Calculated properties

According to PBEsol, MgAs2 (space group I4122) (at a pressure of 4 GPa) has a lowest optical phonon at the zone centre (negative if imaginary) of 69.35 cm⁻¹.
At the SOGGA level, In3AlN3P (space group P3m1) shows a formation energy of -0.2 eV per atom.
According to HSE06, NH4I (space group Imm2) (remark: doubtful: the pseudopotential, basis or grid may have caused an error) has a computed band gap of 7.9 eV.
At the BEEF-vdW level, GaBNP (space group Pmc21) shows a computed smallest direct gap of 0.530 eV.